strontium orthostannate (Sr2SnO4) (Cmce), tantalum substituting for strontium, 1 out of 8
functional: GGA-PBEsol
average nearest-neighbor distance at the 8-coordinate dopant site: 2.325 Å
ΔV_atom/V_atom: 6.212 %